DFT results

| crystal | system | theory | result |
|---|---|---|---|
| 4H-silicon carbide | $\mathrm{B_{C}}$–$\mathrm{Ga_{Si}}$ center, 4H polytype, charge -1, spin 1/2, on the hexagonal site of Si and the quasi-cubic site of C, about Cs symmetry, nucleus: C with 4 Si at 1.87 to 1.90 Å, 2.99 Å from the atom with the most spin, mean of 2 alike | DD-PBE0 on HSE06 geometries | isotropic ¹³C hyperfine coupling constant 14.3 MHz; b(¹³C) (where A∥ = a + 2b) 5.60 MHz; net unpaired spin inside the atomic Voronoi polyhedron 0.051 electrons |
| diamond (carbon) | $\mathrm{Na_{C}}$ center, charge 0, spin 3/2, about Td symmetry, nucleus: C with 4 C at 1.52 to 1.54 Å, 3.67 Å from the atom with the most spin, mean of 12 alike | HSE06 | isotropic ¹³C hyperfine coupling constant 2.32 MHz; b(¹³C) (where A∥ = a + 2b) 0.50 MHz; net unpaired spin inside the atomic Voronoi polyhedron 0.009 electrons; atomic s spin population ρ$_{s}$ (PAW sphere) 0.001 electrons; net p-electron spin within the atom's projector augmented-wave sphere 0.006 electrons |